Calculated properties

With DFT (r2SCAN), we obtain for a substitutional molybdenum impurity at the gallium site in gallium monophosphide a closest molybdenum–phosphorus distance, charge state +1 of 2.38 Å, a magnitude of the Mo displacement from its lattice site for defect charge +1 of 0.08 Å, a closest molybdenum–phosphorus distance, charge state 0 of 2.36 Å, a magnitude of the Mo displacement from its lattice site for defect charge 0 of 0.04 Å, a closest molybdenum–phosphorus distance, charge state -1 of 2.32 Å and a magnitude of the Mo displacement from its lattice site for defect charge -1 of 0.00 Å.
Calculations on an O atom (bonded to 2 In, 1 Ga and 1 Zn; 3.52 Å from the defect) at interstitial H (charge -1; as H on metal; nearest metals In at 1.9 Å, In at 2.0 Å, Ga at 2.7 Å, Ga at 2.8 Å and Zn at 3.0 Å) in a-InGaZnO4 cooled at a rate of 3 × 10¹² K/s with LAK on r²SCAN geometries (remark: such values missed their lab check; a learned potential made the glass; usually not the lowest form at this charge) yield a ¹⁷O C_Q of -1.63 MHz.
With HSE06 on r²SCAN geometries, we obtain for an O atom (bonded to 3 Ga at 1.90 to 1.91 Å) in amorphous multicomponent oxide with In, Ga and Zn cations in a mole ratio of 2:3:1 (defect-free, quenched sample 1) (remark: such values missed their lab check; a learned potential made the glass) a ¹⁷O C_Q of 6.44 MHz.
Calculations on the reaction Ru(C6H6)(chd) → Ru(C6H6)* + chd (Ru(C6H6)(chd) = (benzene)(1,3-cyclohexadiene)ruthenium) at a full inhibitor layer of acetic acid (bound by AcOH + OH* → C2H3O2* + H2O; 3.4 per nm²), less one molecule per cell, on a-SiO2 with a surface OH coverage of 4.1 per nm² (1.45 nm² cell) with HSE06-D3(BJ)//r²SCAN+rVV10 (remark: not checked against measurements; from a constrained structure, not a true saddle; one patch of a glass that a learned potential made; the constraint may raise the top; the slab has a lower form; the true top may be higher) yield a transition-state level, with the zero of energy at the separated reactants of 2.48 eV, a transition-state energy relative to the adsorbed state of 3.29 eV and a change in transition-state energy on inhibition, inhibited minus uninhibited, most favourable site on each surface of 1.77 eV.
Calculations on an adlayer of atomic F on Si-terminated NbSi2(10-12) (1.53 nm² cell) with RPBE//rev-vdW-DF2 (remark: not checked against measurements; the surface itself rearranges; lies above a mixture of thinner and denser layers in rev-vdW-DF2) yield a mean formation energy per adsorbate at 5.9 per nm², against F2(g) of -3.67 eV.
With PBEsol ΔSCF on r²SCAN+rVV10 geometries, we obtain for an N atom (in H7NSi3; bonded to 3 Si, and to W of the surface) of reacted trisilylamine (split into H8NSi3 (on W) and H (on W)) on adsorbate-free W(110) (coverage 0.88 per nm²) (remark: not checked against measurements; other products may be lower) a shift in N 1s core ionisation energy (binding energy plus adsorbate-free surface work function) relative to nitrogen attached to 3 Si in SiH3(NSi2H6) gas of -1.51 eV.
Calculations on a free-standing (001) film of 6 cation layers cut from polar orthorhombic (Pca21) ZrO2 (polar axis c, in-plane lattice relaxed, with areas as cut, bare, faces named by its polarization as cut) with PBEsol on r²SCAN+rVV10 geometries (remark: not checked against measurements) yield an E(parent bulk) − E(monoclinic P21/c bulk) of 52.3 meV per cation.
With r²SCAN+rVV10//rev-vdW-DF2, we obtain for RhOCp adsorbed on Rh(111) (remark: the same calculation in rev-vdW-DF2 missed its lab check; the slab's lower magnetic state isn't used) an E_form using solid Rh and CH4, H2O and H2 gases as references of 6.07 eV.
With CCSD(T)//ωB97X-D3(BJ), we obtain for CrF(g) + e⁻ → Cr⁻(g) + F(g) (remark: not checked against measurements) a thermodynamic threshold (T = 0 K) of 4.41 eV.
With ωB97M-V/SMD//B3LYP-D4 with 12 explicit outer waters, we obtain for [Cu(C7H5O2)(H2O)5]⁺(aq) (octahedral, doublet, ligand bound by 1 carboxyl O; ligand, in any protonation state: benzoate) a total intrinsic atomic orbital (IAO) charge on the outer waters of 0.31 e.
Calculations on gas-phase negative ion formation via e⁻ + MoOBr4 → MoBr4⁻ + O with ωB97M-V//ωB97X-D3(BJ) (remark: not checked against measurements; unsure, as CCSD(T) disagrees) yield a thermodynamic threshold (T = 0 K) of 1.18 eV.
With transition-state theory on CCSD(T)//ωB97M-V, we obtain for the gas-phase reaction B(nPr)3 → BH(nPr)2 + propene (remark: not checked against measurements) a lg(k∞/s⁻¹) at T = 200 °C of -1.0, a lg(k∞/s⁻¹) at T = 300 °C of 1.4 and a lg(k∞/s⁻¹) at T = 400 °C of 3.1.
Calculations on CH2CHCH* on Ru(0001) with rev-vdW-DF2 (remark: this method missed its lab check) yield a formation energy (reference species: CH4(g), H2(g)) of 1.91 eV.
With HISS, we obtain for H interstitial in an amorphous In-Zn mixed oxide (In:Zn = 1:3 by moles of metal) (153-atom sample no. 6, Fermi level at the conduction band minimum, against ½H2) (remark: a learned potential made the glass; not checked against measurements) an E_f at the most stable site (q = +1) of -0.96 eV and a minimum formation energy across sites in the -1 charge state, excluding non-hydride configurations at -1 of 0.74 eV.
Calculations on the reaction NH3* + I* → NH2* + HI* on Si-terminated tetragonal MoSi2(112) with optB88-vdW//rev-vdW-DF2 (remark: not checked against measurements) yield a ΔE of reaction with adsorbates at infinite separation of 1.14 eV.
With r²SCAN-D4//ωB97X-D3(BJ), we obtain for the gas-phase electron-impact dissociative ionization MoF5(NCO) + e⁻ → F⁺ + MoF4(NCO) + 2e⁻ (remark: not checked against measurements) a thermodynamic threshold (T = 0 K) of 21.59 eV.